DFT results

Calculations on an yttrium substitutional on lanthanum (YLa) (4-fold site) in SnRu₂La₅ (space group Fmmm) (on 1 of 20 sublattice sites) with GGA-PBEsol yield a unit cell dimension a of 11.17 Å, a b-axis length of 11.19 Å, a cell parameter along the c axis of 13.95 Å, an average of the 4 shortest interatomic distances from the doping site of 3.039 Å and a volumetric strain based on volume per atom of -0.346 %.
With HSE, we obtain for a tin substitutional on phosphorus (SnP) in AlRbPH (space group P6₃mc) (on 1 of 18 sublattice sites) a unit cell dimension a of 4.006 Å, a cell parameter along the c axis of 12.75 Å, an average of the 3 shortest interatomic distances from the doping site of 2.632 Å and a volumetric strain based on volume per atom of 1.653 %.